Task: estimate the r²SCAN+U result for Na8ZnMn2O3F8 (Cm).
Answer: bulk elastic modulus 64 GPa

Q: What does r²SCAN+rVV10 give for CsCeCdSe3 (Cmcm)?
A: The density is 5.24 g/cm³, the E_compound − E_competing phases is -19 meV per atom and the crystal binding energy relative to isolated atoms is 4.04 eV/atom.
As measured, it has a density of 5.233 g/cm³ (orthorhombic, 153 K, calculated from X-ray cell).